First-principles data

SiO2/Si0.75Ge0.25(110) interface with the Si0.75Ge0.25 strained to Si, Si dangling bond (backed by three Si, a centre of the Pb family) with added OH near the interface, 0.8 Å into the Si0.75Ge0.25 from interface 2 by HSE06 (remark: one site in one model; the site was built around H, so may be tight; a lower structure may be missing; not checked against measurements) => ΔE_rxn for passivation against O2 and H2 molecules at a mid-gap EF of Si0.75Ge0.25 (negative exothermic) -3.89 eV, energy of passivation by H2O with release of 1/2 H2 (exothermic if negative), Fermi level at mid-gap of Si0.75Ge0.25 -1.28 eV
In dangling bond (backed by two As and two O) with added OH near the interface of Al2O3 on In-terminated InAs(001), 1.0 Å into the InAs from interface 1, the upper cation-terminated (001) face of InAs against Al2O3 by HSE06 (remark: one site in one model; the site was built around H, so may be tight; a lower structure may be missing; the passivant also bonds to other atoms; not checked against measurements) => ΔE_rxn for passivation against O2 and H2 molecules at a mid-gap EF of InAs (negative exothermic) -1.44 eV, energy of passivation by H2O with release of 1/2 H2 (exothermic if negative), Fermi level at mid-gap of InAs 1.17 eV